1. MoCoSi [No. 216]: DFT-PBE density of states within about 0.2 eV of the Fermi level 1.264 states/eV per atom, mean Fermi velocity 1.809 10⁵ m/s, spin polarisation near the Fermi level 52.58 %, shear modulus (Hill average) 82.01 GPa, Young's modulus (Hill average) 217.1 GPa, elastic constant C11 309.1 GPa